First-principles data

Calculations on Cd3Mg3S2Se4 in P3m1, No. 156 (-3% [11-20] uniaxial strain) with DFT-PBEsol yield a reciprocal of the direction-averaged inverse hole effective mass of 0.428 m_e, a strain-induced change in total energy of 3.496 meV per atom and a σ_uniaxial (tensile > 0) of -1.392 GPa.
Calculations on RaTiF6 in R-3m, No. 166 with DFT-PBEsol yield a reciprocal of the direction-averaged inverse hole effective mass of 3.353 m_e.
With vdW-DF2, we obtain for HfZrMo4O16 in C2, No. 5 (remark: doubtful) a reciprocal of the direction-averaged inverse hole effective mass of 2.210 m_e.
With DFT-PBEsol, we obtain for CuAlBr4 (cuprous aluminum tetrabromide) in I-4, No. 82 (remark: doubtful) a reciprocal of the direction-averaged inverse hole effective mass of 3.311 m_e.